Simulation summary

At the r²SCAN+rVV10 with HSE06 band edges level, an oxygen atom occupying an antimony lattice site (O(Sb)) in orthorhombic Sr₃AlSb₃ (Cmce) (8f site at (0, 0.21, 0.39)) shows a (−1/+1) defect level above the top of the valence band of 0.74 eV and a (−1/+1) defect level below the bottom of the conduction band of 0.28 eV.

According to r²SCAN with HSE06 band edges, a missing calcium atom (v(Ca)) in orthorhombic SrCaSi (Pnma) (remark: further charges may be stable) has a number of unpaired electrons per defect of charge +3 of 1 and a number of unpaired electrons per defect of charge -2 of 0.00.